First-principles data

| Compound | Symmetry | System | Method | Remark | Result |
|---|---|---|---|---|---|
| yttrium germanide YGe | Pnma, no. 62 | (100) facet, 15.8 Å film | HSEsol | - | N(E) within ~0.2 eV of EF 0.496 states/eV per atom |
| ordered Cd0.4Hg0.2Zn0.4S | Cm, no. 8 | V(Zn)⁰ (site 2 of 2), 30-atom cell | HISS | doubtful | total magnetic moment per cell 2 μB; largest local magnetic moment (spin contribution) 0.494 μB |